First-principles data

orthorhombic Mg₁₄ZrAl (Amm2, No. 38); r2SCAN; near-Fermi-level density of states (DOS, window half-width ≈ 0.4 eV) 0.458 states/eV per atom